formula, space group, functional, Fröhlich polaron coupling constant αh of valence-band holes, large hole polaron binding energy [meV], total (electronic + ionic) dielectric constant used for polaron modeling, mean LO-phonon energy ELO [meV]
BaS2, No. 15, r2SCAN+rVV10, 3.85, 97.8, 9.2, 24